Calculated properties

* FeMoO4 (ferrous molybdate) (#2): r2SCAN+U energy of formation -1.86 eV per atom [experiment: FeMoO4 (phase not stated): formation enthalpy -257.5 kcal/mol (298 K)]
* PdAsSe (P213): r2SCAN energy of formation -0.38 eV per atom